compound & space group & case & functional & remark & result \\
\hline
KNa2Sb & Fm-3m, cubic & (111) facet & r2SCAN & - & ionisation energy 2.16 eV \\
SrCu4P3 & P4/mmm, tetragonal & - & r2SCAN & - & incompressibility 105 GPa \\
Zn2GeTe4 & I-4, tetragonal & temperature: 300 & r2SCAN & - & κL,c(300 K) from DFT (r2SCAN) + phonon BTE 3.92 W m-1 K-1 \\
beta-PtO2 & Pnnm, orthorhombic & - & ensemble Monte Carlo (on r²SCAN's valleys corrected by HSE06) & - & μe along the field (Monte Carlo) 67 cm2/V·s; average energy per electron in an electric field of 20 kV/cm 0.041 eV; mean electron velocity over the first 50 nm of travel (E = 20 kV/cm) 0.11 10⁷ cm/s; v_drift (electrons, F = 20 kV/cm) 0.118 10⁷ cm/s \\
Sr2GaSbO6 & R-3, rhombohedral & (01-12) facet & r2SCAN & - & surface energy γ 1.34 J/m² \\
ordered In0.875Al0.125As & F-43m, cubic & - & HSE06 & - & smallest HSE06 direct gap between the first and second conduction bands near the band edge (up to 5 eV) 0.88 eV \\
Sc4Cr2O9 & P-3c1, trigonal & - & r2SCAN & - & E_form -3.33 eV/atom \\
Gd3AlO6 & Cmc21, orthorhombic & (221) facet & r2SCAN & may be polar & surface energy γ 1.26 J/m² \\
Ag2InAlSe4 & I-4 & temperature: 600, bands: hse06, carriers: holes, doping: 19 & perturbation theory (r²SCAN) & - & clamped-ion permittivity ε∞ used for AMSET transport calculations 7.0 \\
CuSe3Br & Pmna, orthorhombic & - & perturbation theory (r²SCAN) & - & clamped-ion permittivity ε∞ used for AMSET transport calculations 7.5 \\
ordered ZnTe0.25Se0.5S0.25 & I-42m, tetragonal & - & full matrix elements in PBEsol, on HSE06's bands & - & mobility of electrons from a full-matrix-element calculation 730 cm2/V·s \\
Cd3Se2S & Cc, monoclinic & - & a thermal average over PBEsol's bands (fitted to HSE06's, with spin-orbit coupling) & - & hole conductivity effective mass (HSE06 bands) 0.818 m₀ \\
TiFe6Al6 & Immm, orthorhombic & - & r2SCAN & - & D_calc 5.19 g/cm3; energy relative to competing phases -1 meV atom⁻¹; atomization energy per atom 4.47 eV/atom; Fermi-level density of states 0.36 per eV per atom \\
TbSCl & P21/c & - & HSE06 & 4f levels left out & computed band gap 3.66 eV \\
TaMn2Pt9 & P4/mmm, tetragonal & - & Meep, on r²SCAN & - & extinction ratio of the wire grid at 248 nm 23.7 dB; 248 nm transmittance as a wire-grid polarizer 51 % \\
Ru3IrO8 & Immm & - & r²SCAN, with independent particles & - & film extinction coefficient at 365 nm 1.17; film refractive index at 365 nm 2.64 \\